First-principles data

crystal, symmetry, system, method, remark, result
C4 Hf1 W1 Zr2, "R-3m, no. 166", -, DFT (r2SCAN), -, formation enthalpy -0.83 eV per atom
Al1 Co4 Hf3, "R-3m, no. 166", -, PET-OMat-S (machine-learned potential), -, formation enthalpy -0.47 eV per atom
Ge2 In2 Ti1 V3, "P3m1, no. 156", -, PET-OMat-S (machine-learned potential), -, volume per atom 18.1 A^3/atom
BaZrN2, R-3m, -, HISS, without LO-TO splitting, ω_max(Γ) 617 cm⁻¹
Rb4HfS4, I-42m, -, hybrid DFT (HSE06), -, volume per atom 46.0 A^3/atom
ZrNi2Sn, P63/mmc, on the lattice of ZrNi2Ge, vdW-DF-cx, -, N(E) within ~0.2 eV of E_F 0.724 states/eV per atom
V3Co, Pm-3n, +1% biaxial strain in the (110) plane, HISS, -, N(E) within ~0.2 eV of E_F 0.259 states/eV per atom; strain energy E_s 3.217 meV per atom; half-trace of the in-plane stress tensor (compression negative) 4.204 GPa
O6 Ta2 V1, "P42/mnm, no. 136", -, DFT (PBEsol), not the ground state, G_VRH 91.34 GPa; Hill-averaged Young's modulus 239.1 GPa; stiffness matrix element C11 272.5 GPa; stiffness matrix element C12 201.7 GPa; stiffness matrix element C13 141.9 GPa; stiffness matrix element C33 359.9 GPa
Be1 Mg2 Te3, "Cmc21, no. 36", -, mBJ, -, reciprocal of the direction-averaged inverse hole effective mass 0.505 m₀; median ħω of optical transitions 5.706 eV
As1 Bi2 S2, "C2/m, no. 12", -, LAK, -, volume per atom 28.7 A^3/atom
AuZnAs, P4/nmm, -, SCAN+rVV10, doubtful, N(E) within ~0.4 eV of E_F 0.392 states/eV per atom
HgTa2O6, P42/mnm, -1.5% biaxial strain in the (001) plane, SevenNet-l3i5 (machine-learned potential), -, volume per atom 13.0 A^3/atom
CoCu4Al2, I4mm, -, EAM (force field), -, stiffness matrix element C44 57.24 GPa; ν_VRH 0.349; v_L (polycrystal) 4.502 km s⁻¹; v_t (polycrystal) 2.168 km s⁻¹; Debye temperature from elastic constants 306.7 K
Zr6FeNi, I4/mmm, -, MACE-MPA-0 (machine-learned potential), -, G_VRH 33.64 GPa; Hill-averaged Young's modulus 91.40 GPa; stiffness matrix element C11 131.3 GPa; stiffness matrix element C12 99.07 GPa; stiffness matrix element C13 89.67 GPa; stiffness matrix element C33 149.9 GPa
MnGa2S2Se2, P1, -, LC-ωPBE, -, G_VRH 24.78 GPa; Hill-averaged Young's modulus 62.90 GPa; maximum site-projected spin moment 4.473 μB; ν_VRH 0.269; v_L (polycrystal) 4.278 km s⁻¹; v_t (polycrystal) 2.404 km s⁻¹
Au1 Cs4 H3, "Fmmm, no. 69", Fmmm order, PBEsol+D3, doubtful: it includes the strain energy of another functional's geometry, energy difference ΔE with respect to the Pmmm ordered configuration -0.070 meV per atom